Formula; Space group; System; observed; Functional; Theoretical E_gap [eV]
AuCaBaSb; F-43m; -; -; HSE12s; 0.75
Mg6Pd2Cu; P-3m1; -; -; r2SCAN; 0.00
GaInBa6O10; I-42m; +1.5% biaxial strain in the (001) plane; -; HSE06; 0.00
CdAg; P4/mmm; -; CdAg (Pm-3m): band gap = 0 eV (metallic, no gap); PBEsol; 0.00
Ga5NPAs3; Cm; -; -; HSE06; 0.62
Al2ScRhS6; R-3; -; -; r²SCAN+D3(BJ); 1.29
Cd2CaRb2Te4; C2/m; on the lattice of Cs2CaCd2Te4; -; DD-PBE0; 2.45
CuAl2-type In2Cu; -; -; -; HSE06; 0.00
LiScSTe; R-3m; -; -; PBE0-1/3; 3.44
CuV2C; R3m; -; -; HSE06; 0.00
SnGe3SeTe3; Pm; -1% biaxial strain in the (001) plane; -; rVV10; 0.20
YInSc2N4; C2/m; -; -; HSE06; 1.98